Calculated properties

According to r2SCAN, AlAu3Nb12 in Pmmm has a ρ × λ (worst axis) of 21.8 ×10⁻¹⁶ Ω m².
At the r2SCAN level, AsPdPt2 in Cmcm shows a mean atoms-in-molecules (AIM) charge on Pd of 0.05 e, a mean atoms-in-molecules (AIM) charge on Pt of -0.26 e and a mean atoms-in-molecules (AIM) charge on As of 0.46 e.
According to r2SCAN+rVV10, AuSbSrTe3 in P2_1/m has a K/μ of 2.15, a longitudinal sound velocity vL of 2.94 km s⁻¹, a shear wave velocity of 1.58 km s⁻¹, a vm of 1.76 km s⁻¹, a θ_Debye of 167 K and a κ_min of 0.34 W/(m·K).
At the r2SCAN level, O7P2Rb4 in P6_3/mmc shows a volume per atom of 19.2 Å³ per atom.
According to r2SCAN, Pd2Bi in I4/mmm has an EFG Vzz (Pd) of -1.00 ×10²¹ V/m², an asymmetry parameter η of the Pd EFG tensor of 0.00, an absolute value of the nuclear quadrupole coupling constant of palladium of 16.0 MHz, a highest nuclear quadrupole resonance frequency of palladium of 4.79 MHz, an EFG Vzz (Bi) of -28.2 ×10²¹ V/m² and an asymmetry parameter η of the Bi EFG tensor of 0.00.
At the r2SCAN level, Cu5NiZn4 in P4/mmm shows a n(Ni 3d) per atom summed over filled states of 9.0, a centroid of the occupied Ni 3d PDOS (EF = 0) of -1.54 eV, a n(Cu 3d) per atom summed over filled states of 9.8, a centroid of the occupied Cu 3d PDOS (EF = 0) of -3.37 eV, a n(Zn 3d) per atom summed over filled states of 10 and a centroid of the occupied Zn 3d PDOS (EF = 0) of -7.76 eV.
At the r2SCAN level, La3NiSn2 in Pnma shows a density of states at the Fermi level of 0.37 per eV per atom.
According to r2SCAN shifted to the HSE06 gap, La2O8RhRu in P-1 has a principal refractive index at 589 nm (14° from a) of 2.39, a refractive index for 589 nm light polarised at an angle of 27° to the b-axis of 3.01 and a refractive index n for 589 nm light polarised at 8° to the c axis of 3.59.
According to r2SCAN, CoRu3Si4Y2 in P-4m2 has a density of states at the Fermi level of 0.44 per eV per atom.
At the r2SCAN level, Cu3La3O20Sr6Ti3 in Cm shows a spacing between the uppermost valence band and the next one of like spin of 0.10 eV.
At the r2SCAN level, CaO6PtTe in P312 shows a m* of holes parallel to the (001) plane of 4.2 m0 and a hole effective mass along [001] of 3.2 m0.
According to r2SCAN+rVV10, ordered K0.75Na0.25Te in Immm has a conduction-band effective mass of 0.26 m0.